Computed values

Calculations on ReNa3F8 (space group I4/mmm) with r2SCAN shifted to the HSE06 gap yield an optical absorption edge at 1 μm⁻¹ (direct transitions only) of 3.94 eV, a calculated absorption threshold measured from the band-gap energy of 0.03 eV, an optical absorption edge at 10 μm⁻¹ (direct transitions only) of 6.51 eV, an absorption coefficient at 589 nm from direct transitions of 0.00 per μm and an ideal PCE at 0.5 μm absorber thickness (direct transitions only) of 0.0 %.